We ran PW6B95-D3(BJ)//ωB97X-D3(BJ) on the Ga(CH2)(CH3)2 + CH4 abstraction channel of the gas-phase Ga(CH3)3 + CH3 reaction (remark: the same calculation in ωB97M-V missed its lab check on activation energies) and found that its H(TS) − H(separated reactants) at 298 K on the doublet (S = 1/2) surface is 37.5 kJ mol⁻¹.
We ran DFT-PBEsol on layered hexagonal (held flat) Al0.75Sc0.25N with Be on 4.17% of the cation sites and O on 4.17% of the anion sites (stress-free, one quasi-random Al34Sc12Be2N46O2 cell) (remark: not checked against measurements) and found that its lattice parameter a is 3.390 angstrom and its unit-cell edge c is 4.242 angstrom.